IrNi2GaB (space group P4/mmm) by PET-OMat-S (machine-learned potential) => volume 12.1 Å³ per atom
tetragonal Mg5STe4 (space group I-4m2) by PBEsol+D3(BJ) => volume 30.3 Å³ per atom
hexagonal Mo3WN4 (space group P-6m2), uniaxial strain ∥ [11-20]: -0.8% by DFT (PBEsol) => volume 9.9 Å³ per atom
trigonal ZrPtS3Te (space group P3m1) by HSE06+D3(BJ) => volume 21.3 Å³ per atom
CsCl-type titanium aluminide by SevenNet-0 (machine-learned potential) => volume 16.2 Å³ per atom
monoclinic Cr4AlInB4 (space group C2/m) by DFT (LDA) => volume 9.7 Å³ per atom
orthorhombic BaAg2ZnSn (space group Imm2) by r²SCAN+SOC => volume 24.9 Å³ per atom
Ga2AlN2Sb (space group P3m1) by DFT (PBEsol) => volume 15.8 Å³ per atom
rhombohedral TiZrSnSe6 (space group R3) by rVV10 => volume 25.4 Å³ per atom
orthorhombic TaMoAsP (space group Imm2) by rSCAN => volume 15.9 Å³ per atom
rhombohedral Nb2AuC (space group R-3m) by r²SCAN+D3(BJ)-ATM+SOC => volume 14.9 Å³ per atom
tetragonal Cd3SnS4 (space group P4/mmm) by vdW-DF3-opt1 => volume 20.9 Å³ per atom